Simulation summary

hexagonal CsSc12Te15 in No. 189 by r²SCAN+rVV10 => shear modulus 14 GPa, Young's modulus 36 GPa
orthorhombic CrZr3N6 in No. 36, V_N^× defect by r²SCAN with the RPA's correction => energy of a vacancy of N with the RPA's correction 1.59 eV
rhombohedral CdZnSn2O6 in No. 146 by hybrid DFT (HSE06) => theoretical least direct gap 3.10 eV, theoretical band gap with spin-orbit coupling 3.03 eV
orthorhombic Hf3Ge2As4 in No. 62, (001)-oriented surface by r²SCAN+rVV10 => surface energy 1.34 J/m2
orthorhombic La2RhTaO7 in No. 74, (100)-oriented surface by DFT (r2SCAN) => surface energy 1.16 J/m2
GaAl2As3 in Cc by r²SCAN+rVV10 => density 4.26 g/cm³, energy above competing phases 4 meV/atom, cohesive energy 3.83 eV/atom
tetragonal Y3Ir4Pb2 in No. 139 by DFT (r2SCAN) => bulk modulus 72 GPa
cubic Cd30SiSe32 in No. 215 by r²SCAN+rVV10 => net magnetic moment 0.00 μB/atom
trigonal Bi3Ga2RhO9 in No. 147 by HSE06+D3 => formation energy -1.33 eV/atom
hexagonal LiBaSrBiSe in No. 186 by DFT (r2SCAN) => shear modulus 25 GPa, Young's modulus 60 GPa
HfW2O8 in P213 by hybrid DFT (HSE06) => theoretical least direct gap 5.53 eV, theoretical band gap with spin-orbit coupling 5.40 eV
orthorhombic K2CuNbSe4 in No. 70, (012)-oriented surface by r²SCAN+rVV10 => surface energy 0.27 J/m2
AgScHfSe4 in Pm by hybrid DFT (HSE06) => theoretical band gap 1.29 eV
Ti8Ru13Ge7 in P1 by DFT (r2SCAN) => density 9.41 g/cm³, cohesive energy 5.95 eV/atom, states at Fermi level 0.178 per eV per atom
Tl2UCl5 in Pnma by r²SCAN+rVV10 => shear modulus 12 GPa, Young's modulus 30 GPa
trigonal Sc14Hf15N30 in No. 164 by DFT (r2SCAN) => volume 11.7 Å³/atom